Calculated properties

B3 ZnO, +3.38% shear strain between [001] and [110]; PBEsol; energy relative to the unstrained structure: 2.692 meV atom⁻¹; shear stress: 2.159 GPa
InSbGeTe4 (No. 160), -2% biaxial strain in the (0001) plane; rVV10; energy relative to the unstrained structure: 5.566 meV atom⁻¹; mean in-plane stress σ∥ (positive = tensile): -1.431 GPa
CsRbCd2P2 (No. 99), -1.6% biaxial strain in the (001) plane; PBEsol; energy relative to the unstrained structure: 3.052 meV atom⁻¹; mean in-plane stress σ∥ (positive = tensile): -1.114 GPa
Pb2GeSn (P3m1), -2.4% biaxial strain in the (0001) plane, other dimensions held; PET-OMat-S (machine-learned potential); energy relative to the unstrained structure: 10.81 meV atom⁻¹; mean in-plane stress σ∥ (positive = tensile): -2.058 GPa
α-CdP2, +1.2% biaxial strain in the (001) plane; r2SCAN; energy relative to the unstrained structure: 2.109 meV atom⁻¹; mean in-plane stress σ∥ (positive = tensile): 1.191 GPa
SrMgSe2 (No. 166), +1.5% biaxial strain in the (0001) plane; vdW-DF3-opt1; energy relative to the unstrained structure: 3.243 meV atom⁻¹; mean in-plane stress σ∥ (positive = tensile): 1.417 GPa
BeCd3S2Se2 (No. 160), +0.5% biaxial strain in the (10-10) plane; PBEsol; energy relative to the unstrained structure: 0.339 meV atom⁻¹; mean in-plane stress σ∥ (positive = tensile): 0.463 GPa
Pb2Ti3O8 (No. 12), +1.5% biaxial strain in the (010) plane, other dimensions held; PBEsol; energy relative to the unstrained structure: 3.608 meV atom⁻¹; mean in-plane stress σ∥ (positive = tensile): 2.666 GPa
La6IrO12 (No. 148), +1.6% uniaxial strain along [0001]; MACE-MPA-0+D3(BJ) (machine-learned potential); energy relative to the unstrained structure: 1.685 meV atom⁻¹; uniaxial stress (tension positive): 2.083 GPa
LT-TiPtGe, -1% uniaxial strain along [001]; LDA; energy relative to the unstrained structure: 0.642 meV atom⁻¹; uniaxial stress (tension positive): -1.199 GPa
NiW3B4 (No. 8), +1.8% shear strain between [100] and [010]; MACE-MPA-0 (machine-learned potential); energy relative to the unstrained structure: 1.499 meV atom⁻¹; shear stress: 2.698 GPa
Ga3AlN3P (No. 160), -1% biaxial strain in the (0001) plane; PBEsol; energy relative to the unstrained structure: 2.912 meV atom⁻¹; mean in-plane stress σ∥ (positive = tensile): -3.504 GPa
ScGa2AlN4 (No. 38), +1.5% uniaxial strain along [100]; PBEsol; energy relative to the unstrained structure: 1.789 meV atom⁻¹; uniaxial stress (tension positive): 3.393 GPa
In (I4/mmm), -2% uniaxial strain along [001]; PBEsol+D3(BJ) (remark: doubtful: the k-mesh, or the interpolation on it, may be too coarse); energy relative to the unstrained structure: 1.272 meV atom⁻¹; uniaxial stress (tension positive): -0.189 GPa
MgCdZn2O4 (No. 119), +2% biaxial strain in the (001) plane; MACE-MPA-0 (machine-learned potential); energy relative to the unstrained structure: 4.538 meV atom⁻¹; mean in-plane stress σ∥ (positive = tensile): 3.168 GPa
SnGe2Si5 (No. 25), -3.6% biaxial strain in the (100) plane; OFR2; energy relative to the unstrained structure: 34.76 meV atom⁻¹; mean in-plane stress σ∥ (positive = tensile): -6.409 GPa